formula & symmetry & functional & result \\
\hline
V$_2$Rh$_9$Pd & P4/mmm & r2SCAN meta-GGA & shear elastic modulus 147 GPa; Young's modulus 373 GPa; Poisson's ratio 0.27; crystal density 11.5 g cm⁻³; bulk modulus B 267 GPa; universal anisotropy index (5G_V/G$_R$ + K$_V$/K$_R$ − 6) 0.40 \\
RaAt$_2$ & Fm-3m & r²SCAN+rVV10 & At 6p electron count per atom (filled states) 5.7; band center ε_6p − E$_{VBM}$ of occupied At states -1.22 eV \\